DFT (r2SCAN) run on rhombohedral Hf1 La1 P2 in No. 166, v_Hf⁰, 28-atom cell finished: average nearest-neighbor outward relaxation at the defect site = 0.107 angstrom, largest displacement magnitude among host-lattice atoms = 0.117 angstrom
DFT (r2SCAN) run on orthorhombic Hf1 Ni1 P1 in No. 62, Ni_P⁰, 24-atom cell finished: average nearest-neighbor outward relaxation at the defect site = 0.005 angstrom, largest displacement magnitude among host-lattice atoms = 0.184 angstrom
DFT (r2SCAN) run on monoclinic Al1 Ir1 Mo4 Nb2 in No. 6, Ir_Nb⁰ (site 1 of 2), 32-atom cell finished: average nearest-neighbor outward relaxation at the defect site = -0.020 angstrom, largest displacement magnitude among host-lattice atoms = 0.069 angstrom
DFT (PBEsol) run on Co3Sn2S2 in R-3m, neutral Sn vacancy (8-fold site), 28-atom cell finished: average nearest-neighbor outward relaxation at the defect site = 0.067 angstrom, largest displacement magnitude among host-lattice atoms = 0.094 angstrom
DFT (r2SCAN) run on trigonal Al6 Au3 Co1 in No. 156, Co_Au⁰ (next to 7 Al), 40-atom cell finished: average nearest-neighbor outward relaxation at the defect site = -0.178 angstrom, largest displacement magnitude among host-lattice atoms = 0.209 angstrom
hybrid DFT (HSE06) run on trigonal C4 Hf2 Si1 Zr1 in No. 156, v_Hf⁰ (site 2 of 2), 32-atom cell finished: average nearest-neighbor outward relaxation at the defect site = 0.273 angstrom, largest displacement magnitude among host-lattice atoms = 0.798 angstrom
DFT (r2SCAN) run on monoclinic In4 O8 Sn1 in No. 12, v_O⁰ (next to 4 In), 26-atom cell finished: average nearest-neighbor outward relaxation at the defect site = -0.077 angstrom, largest displacement magnitude among host-lattice atoms = 0.515 angstrom
DFT (r2SCAN) run on V6AlGe in Pm-3, neutral V-on-Ge antisite, 32-atom cell finished: average nearest-neighbor outward relaxation at the defect site = -0.017 angstrom, largest displacement magnitude among host-lattice atoms = 0.025 angstrom
DFT (r2SCAN) run on monoclinic As1 In8 N7 in No. 6, v_N⁰ (site 2 of 7), 32-atom cell finished: average nearest-neighbor outward relaxation at the defect site = -0.034 angstrom, largest displacement magnitude among host-lattice atoms = 0.116 angstrom
DFT (r2SCAN) run on tetragonal Al2 W1 Zn1 in No. 119, Al_Zn⁰, 36-atom cell finished: average nearest-neighbor outward relaxation at the defect site = 0.010 angstrom, largest displacement magnitude among host-lattice atoms = 0.043 angstrom
DFT (PBEsol) run on rhombohedral Fe1 In1 O6 Zn3 in No. 160, v_O⁰ (site 4 of 6), 33-atom cell (remark: not the ground state) finished: average nearest-neighbor outward relaxation at the defect site = -0.183 angstrom, largest displacement magnitude among host-lattice atoms = 0.201 angstrom
hybrid DFT (HSE06) run on ScAl5N6 in P3m1, neutral Al vacancy (site 4 of 5), 48-atom cell finished: average nearest-neighbor outward relaxation at the defect site = 0.227 angstrom, largest displacement magnitude among host-lattice atoms = 0.246 angstrom
DFT (r2SCAN) run on CaYPd6 in P-6m2, neutral Y vacancy, 48-atom cell finished: average nearest-neighbor outward relaxation at the defect site = -0.077 angstrom, largest displacement magnitude among host-lattice atoms = 0.110 angstrom
DFT (PBEsol) run on MnFeNi6 in P4/mmm, neutral Ni vacancy (next to 4 Fe and 8 Ni), 32-atom cell finished: average nearest-neighbor outward relaxation at the defect site = -0.029 angstrom, largest displacement magnitude among host-lattice atoms = 0.046 angstrom
DFT (r2SCAN) run on orthorhombic Ag6 In1 Sb1 in No. 25, v_Ag⁰ (site 2 of 4), 32-atom cell finished: average nearest-neighbor outward relaxation at the defect site = -0.035 angstrom, largest displacement magnitude among host-lattice atoms = 0.103 angstrom
hybrid DFT (HSE06) run on monoclinic Lu2Si2O7 (lutetium disilicate) in No. 11, v_O⁰ (site 3 of 5), 44-atom cell finished: average nearest-neighbor outward relaxation at the defect site = -0.315 angstrom, largest displacement magnitude among host-lattice atoms = 0.327 angstrom
DFT (r2SCAN) run on orthorhombic Al2 La1 O6 Y1 in No. 44, v_Al⁰, 40-atom cell finished: average nearest-neighbor outward relaxation at the defect site = 0.124 angstrom, largest displacement magnitude among host-lattice atoms = 0.234 angstrom
DFT (r2SCAN) run on trigonal ordered Ga0.25Al0.75As in No. 156, Ga_As⁰ (site 7 of 8), 64-atom cell finished: average nearest-neighbor outward relaxation at the defect site = 0.058 angstrom, largest displacement magnitude among host-lattice atoms = 0.100 angstrom
DFT (r2SCAN) run on MgTi2Sn in P4/mmm, neutral Mg vacancy, 32-atom cell finished: average nearest-neighbor outward relaxation at the defect site = -0.052 angstrom, largest displacement magnitude among host-lattice atoms = 0.073 angstrom
DFT (r2SCAN) run on rhombohedral Mo2 Ta3 in No. 166, v_Mo⁰, 35-atom cell finished: average nearest-neighbor outward relaxation at the defect site = -0.065 angstrom, largest displacement magnitude among host-lattice atoms = 0.120 angstrom
DFT (r2SCAN) run on orthorhombic ordered Ga0.75Al0.25P0.5Sb0.5 in No. 35, v_Al⁰, 32-atom cell finished: average nearest-neighbor outward relaxation at the defect site = -0.235 angstrom, largest displacement magnitude among host-lattice atoms = 0.480 angstrom
DFT (r2SCAN) run on cubic Pt7 Sn1 in No. 225, Pt_Sn⁰, 32-atom cell finished: average nearest-neighbor outward relaxation at the defect site = -0.005 angstrom, largest displacement magnitude among host-lattice atoms = 0.005 angstrom
DFT (r2SCAN) run on monoclinic Au1 Ca1 Pd1 in No. 12, Au_Ca⁰, 36-atom cell finished: average nearest-neighbor outward relaxation at the defect site = -0.048 angstrom, largest displacement magnitude among host-lattice atoms = 0.402 angstrom
DFT (r2SCAN) run on triclinic As1 Bi2 La6 Te3 in No. 2, v_La⁰ (next to 1 As, 2 Bi and 3 Te), 36-atom cell finished: average nearest-neighbor outward relaxation at the defect site = 0.006 angstrom, largest displacement magnitude among host-lattice atoms = 0.155 angstrom